DFT results

At the rev-vdW-DF2 level, Cu_W defect in a free-standing 2H-WSe2 monolayer (remark: a lower bound, as the guest's own compounds aren't counted; not checked against measurements) shows an energy of formation when neutral, tungsten-rich, taking copper from its fcc crystal of 4.51 eV and an energy of formation when neutral, selenium-rich, taking copper from its fcc crystal of 3.03 eV.